We ran r²SCAN on HSE06 geometries on interstitial molybdenum (Moᵢ) in 4H-silicon carbide (P6₃mc, hexagonal) (4H polytype, charge +3, spin 3/2, about C3v symmetry, nucleus: Mo with 6 C at 2.11 to 2.32 Å and 6 Si at 2.27 to 2.56 Å, part of the defect and with the most spin) (remark: transition-metal guests' couplings missed their lab check; the ground state is unsure; the orbital term is left out, and may be large) and found that its ⁹⁵Mo Fermi-contact hyperfine constant is 43.8 MHz and its anisotropic ⁹⁵Mo hyperfine constant b (A∥ = a + 2b) is -1.78 MHz.